First-principles data

According to hybrid DFT (HSE06), rhombohedral NaGeP (space group #160) (remark: doubtful: it includes the strain energy of another functional's geometry) has a formation energy of -0.32 eV atom⁻¹.

According to DFT (PBEsol), Y3Pt4As4 (space group Immm) (on the lattice of Y3Ni4As4) has a density of states N(E) averaged over approximately E_F ± 0.4 eV of 0.383 states/eV per atom.